Computed values

AM05 predicts that VWN$_2$ (space group R-3m) (remark: doubtful) has a density of electronic states g(E) within roughly 0.2 eV on either side of the Fermi level of 0.741 states/eV per atom and an average v$_F$ of 4.671 10⁵ m/s.
PBEsol predicts that AgInSe$_2$ (space group R-3m) (uniaxial [1-100] strain of +2.4%) has a calculated E$_{gap}$ of 0.0 eV. Experimentally, unstrained AgInSe2 (chalcopyrite, I-42d) has a band gap of 1.24 eV (direct).
r²SCAN+D4 predicts that 10H-SiC (space group P3m1) has a calculated E$_{gap}$ of 2.4 eV. Experiment gives SiC (3C) a band gap of 2.3 eV (indirect; same value listed for 0 K and room temperature).
PBEsol predicts that AuSbV$_2$O$_7$ (space group C2) (+3% biaxial (001) strain at constant perpendicular cell length) (remark: doubtful) has a CBM effective mass of 2.04 m0.
PBE gives HgZnS2 (space group P3m1) a θ$_D$^el of 224.2 K.
HSEsol predicts that PbZnSSe (space group Pmm2) has a calculated E$_{gap}$ of 0.6 eV.
r²SCAN+rVV10 predicts that ordered W$_{0.25}$Mo$_{0.75}$SSe (space group P3m1) (-2% (0001) biaxial strain) has a hole conductivity effective mass (directional harmonic mean) of 1.184 m0.
PBEsol gives B1 HfC (+2% (001) biaxial strain) a crystallographic density D$_x$ of 12.55 g/cm³, a mean NN distance of 2.285 angstrom, a minimum first-shell coordination distance d$_{min}$ of C of 2.285 angstrom, a longest C bond length in the first coordination shell of 2.349 angstrom and an out-of-plane strain ε$_⊥$ for the (001) orientation of -0.766 %. In the lab, unstrained HfC (NaCl type, Fm-3m) shows a density of 12.67 g/cm³ (X-ray density).
LDA gives TiO2 (space group P42/nmc) (on the lattice of HfO2) a calculated smallest direct gap of 2.022 eV. As measured, unstrained TiO2 (anatase, I41/amd) has a smallest direct gap of 3.5 eV.
PET-OMat-S (machine-learned potential) predicts that Pt3Pd5Si8 (space group Cm) has a frequency of the lowest Γ-point optical mode (negative values denote imaginary frequencies) of 54.05 1/cm.
PBE gives SnSi$_5$ (space group P3m1) a shear modulus (VRH average) of 53.55 GPa, an E$_{VRH}$ of 129.1 GPa, a single-crystal elastic constant C11 of 149.6 GPa, a single-crystal elastic constant C12 of 36.92 GPa and a single-crystal elastic constant C13 of 30.13 GPa.
PBE0 gives Sc2InAlN4 (space group I-4m2) (+1.6% biaxial strain in the (100) plane, other dimensions held) a calculated smallest direct gap of 3.534 eV.